Simulation summary

Formula & Space group & Functional & λ_ep & Electron mean free path (EMFP) at room temperature [nm] \\
\hline
Li2AgIn & F-43m & PBEsol & 0.383 & 12.99 \\
TaMoIrPt & Pmmm & r2SCAN & 0.314 & 12.11 \\